At the DD-PBE0 on HSE06 geometries level, Sc incorporated on the Si sublattice (Sc_Si) in 3C-silicon carbide (F4̄3m) (3C polytype, charge 0, spin 1/2, about C3v symmetry, nucleus: Si with 4 C at 1.88 to 1.89 Å, 3.3 Å from the atom with the most spin, mean of 3 alike) (remark: the isotropic part lacks core polarization) shows an isotropic ²⁹Si hyperfine coupling a of 2.63 MHz and an axial ²⁹Si hyperfine coupling b (A∥ = a + 2b) of -0.31 MHz.